[HSE06-D3//r²SCAN+rVV10] HNMe2 adsorbed on a free monolayer of MoS2, with one top S in 16 missing, coverage 0.72 per nm², intact (remark: not checked against measurements): adsorption energy (negative if bound) = -0.45 eV
[vdW-DF2] MeOH adsorbed on W(110), with half a layer of O in threefold hollows (2×1), coverage 0.88 per nm², intact (remark: not checked against measurements): adsorption energy (negative if bound) = -0.69 eV
[rev-vdW-DF2//r²SCAN+rVV10] SiH3(NiPr2) on α-cristobalite SiO2(101) with 4.9 Si-CH3/nm², coverage 0.61 per nm², intact (remark: not checked against measurements): adsorption energy (negative if bound) = -0.40 eV
[rev-vdW-DF2] TiBr3* on N/Ti-terminated TiN(100) (remark: this method missed its lab check): adsorption energy (negative if bound) = -3.37 eV, formation energy (against Ti(s), HBr(g) and H2(g)) = -6.09 eV
[r²SCAN+rVV10] EtI adsorbed on bare Mo(110), coverage 0.89 per nm², intact (remark: this method missed its lab check; at best metastable, as a reacted form is lower in r2SCAN+rVV10): adsorption energy (negative if bound) = -1.56 eV
[r²SCAN+rVV10] SiH2Cl2 adsorbed on bare NiAl(110), coverage 1.08 per nm², intact (remark: this method missed its lab check; partly dissociated, with a bond stretched by over 18%): adsorption energy (negative if bound) = -1.31 eV
[rev-vdW-DF2//r²SCAN+rVV10] AlCl3 adsorbed on GaN(10-10), with one OH on each top Ga and one H on each top N, coverage 1.01 per nm², intact (remark: not checked against measurements; counts from the monomer, though the vapour can be largely dimers; at best metastable, as a reacted form is lower in r2SCAN+rVV10): adsorption energy (negative if bound) = -2.14 eV
[optB88-vdW//rev-vdW-DF2] CH2CHI adsorbate on Pt(111) (remark: the same calculation in rev-vdW-DF2 missed its lab check): adsorption energy (negative if bound) = -2.09 eV, formation energy (against CH4(g), HI(g) and H2(g)) = 0.72 eV
[RPA@PBEsol//r²SCAN+rVV10] SiH4 on clean MgO(100), coverage 0.71 per nm², intact (remark: not checked against measurements): adsorption energy (negative if bound) = -0.16 eV
[r²SCAN+rVV10//rev-vdW-DF2] incoming F atom adsorbed on Ir(111) with 3.9 CO per nm² already on the surface, 1.03 nm² cell (remark: the same calculation in rev-vdW-DF2 missed its lab check on clean surfaces): adsorption energy (negative if bound) = -3.57 eV, change in adsorption energy from the clean surface (positive if weaker) = -0.05 eV
[HSE06-D3//r²SCAN+rVV10] SiHCl3 on bare, buckled-dimer Si0.5Ge0.5(100) with p(2×2) periodicity, coverage 0.82 per nm², intact (remark: the same calculation in r2SCAN+rVV10 missed its lab check; one random arrangement of the alloy; at best metastable, as a reacted form is lower in r2SCAN+rVV10): adsorption energy (negative if bound) = -0.67 eV
[r²SCAN+rVV10//rev-vdW-DF2] AlHI2 adsorbed on Al/Ir-terminated IrAl(110) (remark: the same calculation in rev-vdW-DF2 missed its lab check; a bond is so stretched that an adsorbate may be little more than its pieces; some starts fell apart, so it may be short-lived): adsorption energy (negative if bound) = -3.69 eV, formation energy (against Al(s), HI(g) and H2(g)) = -5.14 eV